First-principles data

Si-F bond scission by NH<sub>3</sub> in the halogen-etched Si model cluster Si(SiH<sub>3</sub>)<sub>3</sub>-F in water, 3 further explicit waters, etchant at 1 mol/L, associative path by ωB97M-V/C-PCM//B3LYP-D4 (remark: this method missed its lab check) → Gibbs free energy of the reactant complex relative to the separated reactants at 25 °C 25.6 kJ mol⁻¹, ΔG of TS1 for Si-N bond formation at 25 °C with respect to the separate reactants 54.2 kJ mol⁻¹, G<sub>rel</sub> of the intermediate (adduct, 25 °C, separated reactants as reference) 33.9 kJ mol⁻¹, Gibbs energy at 25 °C of the second transition state, where the silicon–fluorine bond breaks, referenced to infinitely separated reactants 80.6 kJ mol⁻¹, Gibbs free energy of the product complex relative to the separated reactants at 25 °C 69.8 kJ mol⁻¹
unimolecular gas-phase decomposition of InH<sub>3</sub>(CO) to InH<sub>3</sub> + CO by r2SCAN-D4//ωB97X-D3(BJ) (remark: not checked against measurements) → energy required to break the bond at T = 0 K 0.28 eV
cubic ZrN (zirconium mononitride) in Fm-3m, no. 225, tungsten interstitial by optB86b-vdW on r2SCAN geometries (remark: not checked against measurements) → impurity formation energy of W with μ_W = E<sub>bulk</sub>(W) 10.61 eV
amorphous In-Ga-O with In:Ga = 1:5, O atom (neighbours Ga at 1.86 Å (which has 4 O), In at 2.12 Å (5 O), In at 2.28 Å (6 O), In at 2.56 Å (6 O); 2.75 Å from the defect) at an O vacancy (charge +1; the missing O was bonded to 2 In and 2 Ga; nearest metals Ga at 2.1 Å, In at 2.2 Å, In at 2.2 Å, Ga at 2.6 Å and Ga at 3.1 Å) by HSE06 on r2SCAN geometries (remark: not checked against measurements; a learned potential made the glass; this form is never the stable one in HSE06) → A<sub>iso</sub>(¹⁷O) -83.8 MHz, ¹⁷O hyperfine principal value (smallest in magnitude) -75.6 MHz, ¹⁷O hyperfine principal value (intermediate in magnitude) -76.1 MHz, ¹⁷O hyperfine principal value (largest in magnitude) -99.6 MHz
alpha-aluminium oxide, complex formed by the hydrogen interstitial and an oxygen vacancy defect, charge 0, spin 1/2, about C1 symmetry by PBEsol on HSE06 geometries (remark: this charge is never the stable one) → N↑ − N↓ summed over all Al atoms 0.49 electrons, N↑ − N↓ summed over all H atoms 0.22 electrons, N↑ − N↓ summed over all O atoms 0.29 electrons
vacant O site near the boundary between non-crystalline HfO<sub>2</sub> and non-crystalline InGa<sub>3</sub>Zn<sub>2</sub>O<sub>8</sub>, 5.0 Å into the amorphous InGa3Zn2O8 from interface 1, at a site bonded to 2 Ga + 1 Zn by HISS (remark: one site in one model; a metastable level in HSE06; the glass itself may hold the carrier; the same calculation in HSE06 missed its lab check) → +1/0 CTL referenced to the VBM of amorphous InGa<sub>3</sub>Zn<sub>2</sub>O<sub>8</sub> 3.29 eV
a-SiO<sub>2</sub> with an OH site density of 4.1 sites/nm², bis(acetylacetonato)dicarbonylruthenium adsorbed on a full inhibitor layer of (dimethylamino)trimethylsilane (bound by SiMe3(NMe2) + H* → SiC3H9* + C2H7N; 2.8 per nm²), less one molecule per cell,, 1.45 nm² cell by transition-state theory on rev-vdW-DF2//r2SCAN+rVV10 (remark: not checked against measurements; crowded by its periodic images; one patch of a glass that a learned potential made; the slab has a lower form; with estimated vibrations) → base-10 logarithm of the rate constant for desorption of the intact molecule in s⁻¹ at 150 °C 12.6
polar Pca2₁ Hf<sub>0.5</sub>Zr<sub>0.5</sub>O<sub>2</sub> containing Ca on 3.12% of cation sites together with compensating O-site vacancies on 1.56% of O sites, (001) film at -1% biaxial strain, one quasi-random Zr16Hf15CaO63 cell, uniform polarization reversal with the polar and spacer layers swapping roles by r2SCAN+rVV10 (remark: this method missed its lab check; real films switch at far lower fields) → theoretical intrinsic coercivity from the steepest slope of the polarization-reversal path, forward 10.6 MV/cm, theoretical intrinsic coercivity from the steepest slope of the polarization-reversal path, backward 9.9 MV/cm
fluorinated bixbyite Y2O3(111), with 3.1 F per nm², reaction Y* + 3 F* + 3 HCl(g) → Y vacancy + YCl3(g) + 3 HF(g) at a top Y atom (originally bonded to 3 O and 3 F), 1.94 nm² cell by rev-vdW-DF2//r2SCAN+rVV10 (remark: r2SCAN+rVV10 missed its lab check on which materials etch) → overall reaction energy, normalised to the number of atoms removed 8.16 eV
amorphous In-Zn-O with In:Zn = 1:1, O atom (bonded to 3 In and 1 Zn; 2.51 Å from the defect) at interstitial H (charge -1; as H on metal; nearest metals Zn at 1.7 Å, In at 1.8 Å, Zn at 2.7 Å, Zn at 2.8 Å and Zn at 2.8 Å) by LAK on r2SCAN geometries (remark: such values missed their lab check; a learned potential made the glass; usually not the lowest form at this charge) → nuclear quadrupole coupling constant C_Q of ¹⁷O -1.48 MHz
gaseous MoO2S⁻, doublet, anion of: dioxosulfidomolybdenum by ωB97X-D3(BJ) → zero-point energy E<sub>ZP</sub> 0.186 eV
non-crystalline In–Ga–Zn oxide with [In]:[Ga]:[Zn] = 2:1:2, O atom (bonded to 2 In and 2 Zn; 3.04 Å from the defect) at an O vacancy (charge +2; the missing O was bonded to 2 In and 1 Zn; nearest metals In at 2.3 Å, In at 2.4 Å, Zn at 2.8 Å, In at 2.8 Å and In at 3.1 Å) by r2SCAN (remark: such values missed their lab check; a learned potential made the glass) → nuclear quadrupole coupling constant C_Q of ¹⁷O 1.26 MHz, quadrupolar asymmetry parameter η<sub>Q</sub> 0.68
tetragonal Hf<sub>4</sub>CuP in P4/mcc, no. 124, r2SCAN structure by r2SCAN + Boltzmann transport with a constant mean free path (remark: this method missed its lab check; the bands' parts of the mean Hall coefficient nearly cancel, so unequal scattering could change even its sign) → apparent charge-carrier density from the modulus of the mean Hall constant at 295 K 3.46 ×10²² cm⁻³, μ<sub>H</sub>/λ at 295 K (mean free path λ in nm) 1.12 cm2/V·s
Sn-decorated Σ9 (114)[1-10] symmetric tilt grain boundary in bcc Mo, 1.19 solute atoms per nm² by PBEsol (remark: the same calculation in r2SCAN missed its lab check) → solute segregation energy from its most stable site in bulk Mo to the most favourable segregation site (negative for exothermic segregation) -1.23 eV
alpha-aluminum trifluoride, sodium interstitial by r2SCAN → Bader charge of the Na atom in charge state +1 0.90 e
polar Pca2₁ Hf<sub>0.5</sub>Zr<sub>0.5</sub>O<sub>2</sub> containing Sc on 6.25% of cation sites together with compensating O-site vacancies on 1.56% of O sites, (111) film at -1% biaxial strain, one quasi-random Hf15Zr15Sc2O63 cell, uniform polarization reversal through the tetragonal structure by r2SCAN (remark: not checked against measurements) → ferroelectric switching energy barrier 44.9 meV per formula unit, energy difference between the reversed and initial states at fixed dopant positions 5.7 meV per formula unit, ferroelectric polarization P<sub>s</sub> along c, half of the total reversal 2P_s 50.3 μC/cm²
amorphous In-Zn-O with In:Zn = 1:2, O atom (bonded to 1 In and 3 Zn; 3.14 Å from the defect) at an O vacancy (charge 0; the missing O was bonded to 2 In and 2 Zn; nearest metals In at 1.5 Å, Zn at 1.9 Å, In at 2.6 Å, Zn at 3.0 Å and Zn at 3.0 Å) by HSE06 on r2SCAN geometries (remark: such values missed their lab check; a learned potential made the glass) → nuclear quadrupole coupling constant C_Q of ¹⁷O -2.09 MHz
InGaZnO4 in P2/m, Mn on Ga's site, Ga and Zn ordered in rows, charge 0, spin 2, about Cs symmetry, nucleus: O with 1 Ga at 1.87 Å, 1 Mn at 1.97 Å and 1 Zn at 1.98 Å, 1.97 Å from the atom with the most spin, mean of 2 alike by DD-PBE0 on HSE06 geometries → ¹⁷O isotropic hyperfine coupling constant -7.17 MHz, ¹⁷O dipolar hyperfine coupling T (A∥ = a<sub>iso</sub> + 2T) -0.48 MHz, electric quadrupole interaction constant eQV_zz/h of O-17 4.23 MHz, Voronoi spin population of the atom 0.059 electrons
Si(100)-(2×1), with one OH and one H on each dimer, and every OH on the same side of the row, after replacing 0.8 OH per nm² by Cl, 1.18 nm² cell by r2SCAN+rVV10 (remark: this method missed its lab check on level shifts) → E<sub>vac</sub>(modified) − E<sub>vac</sub>(unmodified), each relative to the potential deep in the slab 0.39 eV
rock-salt magnesia, zirconium atom occupying a magnesium lattice site, charge +2, no free-carrier scattering, 1e20 defects/cm³ by PBEsol (partly with r2SCAN force constants) + T-matrix and Boltzmann transport (remark: the same calculation in r2SCAN missed its lab check on dopants that give free carriers; the defect's scattering is probably a little low) → average rate of phonon scattering by defects at 2 THz from bond-stiffness changes alone 0.086 ns⁻¹, average rate of phonon scattering by defects at 3 THz from bond-stiffness changes alone 0.61 ns⁻¹, average rate of phonon scattering by defects at 4 THz from bond-stiffness changes alone 2.0 ns⁻¹, average rate of phonon scattering by defects at 6 THz from bond-stiffness changes alone 13 ns⁻¹, average rate of phonon scattering by defects at 8 THz from bond-stiffness changes alone 98 ns⁻¹, average rate of phonon scattering by defects at 12 THz from bond-stiffness changes alone 200 ns⁻¹
3C-SiC (F-43m) containing 3.0×10²¹ cm⁻³ of substitutional In_C (6.25% of the C sublattice), periodic array of neutral dopants, at the undoped r2SCAN lattice, no spin-orbit coupling by TASK on r2SCAN geometries (remark: not checked against measurements; the conduction band edge is ill-defined) → shift of the lowest split CBM level upon doping -0.764 eV, spectral weight of the lowest level of the split conduction band edge 27 %, shift of the second-lowest split CBM level upon doping 0.375 eV, spectral weight (split conduction band edge, 2nd-lowest level) 63 %
single Hf atom adsorbed on Ta(110) by r2SCAN+rVV10 → nearest-neighbor Ta distance at the saddle point of the minimum-barrier hop 2.64 angstrom, adatom height at the transition state of the easiest hop, relative to the clean surface's outermost atom 2.07 angstrom, Bader charge at the saddle point of the lowest-barrier hop 0.36 e, magnitude of the adatom's Hirshfeld spin moment at the transition state of the lowest-barrier hop 0.43 Bohr magnetons
Co(CO)<sub>2</sub>(NO)⁻ + H<sub>2</sub>O channel of dissociative attachment to Co(CO)<sub>2</sub>(NO)(OH<sub>2</sub>) in the gas phase by r2SCAN-D4//ωB97X-D3(BJ) (remark: not checked against measurements) → thermochemical onset at 0 K -1.44 eV
clean (0001) facet of Ru, reaction MoO2Cl2 → MoOCl* + O* + Cl* (in which further bonds part too), 1.01 nm² cell by r2SCAN+rVV10 (remark: this method missed its lab check on barriers; a higher saddle may lie on the way; the saddle may be that of another motion) → transition-state energy relative to the separated reactants -3.06 eV